Calculated properties

Crystal	Space group	System	Functional	Remark	Result
monoclinic ZrO2	P21/c	Sr on Zr's site next to a vacancy of O, charge +1, spin 1/2, on the O site with 3 Zr at a mean 2.09 Å, about C1 symmetry, nucleus: Zr with 7 O at 2.03 to 2.26 Å, 2.17 Å from the atom with the most spin	DD-PBE0 on HSE06 geometries	this charge is never the stable one; the isotropic part is numerically unsure by about 3 MHz; the isotropic part lacks core polarization	⁹¹Zr isotropic hyperfine coupling constant -1.72 MHz
free-standing La2O3 (0001) thin film of 6 cation layers (hexagonal, P-3m1)	-	indexed on a 3.9 × 3.9 × 6.1 Å cell, 2×2 cell, bare, doped with 1 Si for La and 1 N for O per 53 Å² cell, dopants in the second cation layer	one-shot HSE06 on r2SCAN+rVV10 orbitals and geometries	not checked against measurements	solution energy (taking up α-cristobalite and NH3 and giving off hexagonal La2O3 and H2O) 3.112 eV per Si
second intermediate in the aqueous cleavage of the Si-O bond of Si(CH3)(OH)2-OSiH3 (a cluster model of a low-k organosilicate) by HF	-	4 further explicit waters, etchant at 1 mol/L, associative path; at this point: adduct	B3LYP-D4/C-PCM	-	Si-O bond distance (bond to the leaving group) 1.985 Å; length of the new Si-F bond 1.704 Å; ∠(new bond, bond to LG) 173 °
IGZO (ZnInGaO4)	R3m	Br-on-O substitution, RTA at 300 K, ordered model, O site with 1 Ga and 3 Zn neighbors, q = +1, defect density 1e20 cm⁻³, without phonon-carrier scattering	HSE06 (partly with r2SCAN force constants) + T-matrix and Boltzmann transport	the same calculation in r2SCAN missed its lab check on dopants that give free carriers; the defect's scattering is probably a little low; the real, disordered material conducts heat much less well	upper cutoff frequency for 50% of the cumulative phonon thermal conductivity 1.3 THz; Λph at 50% cumulative κph 210 nm
diamond-cubic germanium	Fd-3m	substitutional S atom next to an interstitial F atom, at the measured lattice, charge -1, atom: F with 2 Ge at 1.85 to 2.39 Å, part of the defect	r2SCAN ΔSCF	such values missed their lab check, which had only other elements; one k-point can split like atoms by about 0.3 eV	F 1s core-level binding energy shift relative to interstitial F in charge state -1 1.50 eV; F 1s BE shift due to initial-state effects, relative to the F_i defect at q = -1 1.26 eV; final-state component of the F 1s CLS (vs. F_i with q = -1) 0.24 eV
reaction Ir(C2H4)2(Cp)* → Ir(cyclo[CCHCHCHCH])(C2H4)2* + H* on Ir(111) precovered with 5.0 O per nm²	-	1.61 nm² surface supercell	harmonic transition-state theory on r2SCAN+rVV10//rev-vdW-DF2	the same calculation in rev-vdW-DF2 missed its lab check on clean surfaces' barriers; the barrier may be too low, as DFT didn't follow the whole path; any barrier to entering the layer is left out; no saddle, as the path falls straight to the products; may be too fast, as any rise to the separated fragments isn't counted	log10 of the probability of reaction per impinging gas molecule at 300 °C, provided the layer does not block it 0.0
CF2O/Pt(111) adsorption system	-	-	optB88-vdW//rev-vdW-DF2	the same calculation in rev-vdW-DF2 missed its lab check	Ead (negative = bound) -0.27 eV; formation energy w.r.t. H2O(g) + CH4(g) + HF(g) + H2(g) 2.41 eV
initially bare Al(100), then modified (added F: 25.1 per nm²)	-	recoil ejection of F from the surface, kick along the outward normal to the F atom, which has 2 F-Al bonds to the surface and is outermost, 1.27 nm² cell at 0 K	r2SCAN molecular dynamics	this method missed its lab check on differences between elements' cohesive energies; the fragment may still share charge with the slab where its flight was stopped; from the kinematics of one elastic head-on hit from behind, so not a sputtering threshold	minimum incident He ion energy to reach the recoil threshold 16.5 eV; minimum incident Ne ion energy to reach the recoil threshold 9.48 eV; minimum incident Ar ion energy to reach the recoil threshold 10.8 eV; minimum incident Kr ion energy to reach the recoil threshold 15.7 eV; minimum incident Xe ion energy to reach the recoil threshold 21.5 eV; threshold electron energy for knock-on ejection 76.3 keV
initially clean GaAs(110) with 6.7 adsorbed HCl molecules per nm²	-	removal of one surface atom as GaCl3(g), surface unit cell of 1.35 nm²	HSE06//r2SCAN+rVV10	not checked against measurements; a rebuilt layer, which a real surface needn't reach; an upper bound	removal energy of the most easily removed site found, with surface species providing any ligands 2.02 eV
diamond (carbon)	-	substitutional Ge atom next to a native C interstitial, charge -1, spin 1/2, about Cs symmetry, nucleus: C with 4 C at 1.44 to 1.60 Å, 2.26 Å from the atom with the most spin, mean of 2 alike	r2SCAN on HSE06 geometries	in a test radical the isotropic part was over 25% off the all-electron value	A_iso(¹³C) 34.9 MHz; dipolar ¹³C hyperfine coupling constant T (A∥ = a_iso + 2T) 3.49 MHz
N_O defect near the interface of SiO2 with the polar faces of GaN	-	amorphous SiO2 on GaN(0001) (Ga face), interface no. 1, 5.8 Å from the interface into the SiO2, site with 2 Si nearest neighbours	TASK	one site in one model; the same calculation in HSE06 missed its lab check	+1/0 CTL relative to the GaN VBM 0.08 eV; 0/-1 CTL relative to the GaN VBM 2.15 eV
amorphous oxide of In and Zn in the atomic ratio 1:5	-	O atom (bonded to 4 Zn; 3.41 Å from the defect) at interstitial H (charge +1; as a hydroxyl; nearest metals Zn at 2.4 Å, Zn at 2.4 Å, Zn at 2.6 Å, Zn at 2.6 Å and In at 2.7 Å)	LAK on r2SCAN geometries	such values missed their lab check; a learned potential made the glass; the sign means little, as η is near 1	¹⁷O quadrupolar coupling constant C_Q 1.56 MHz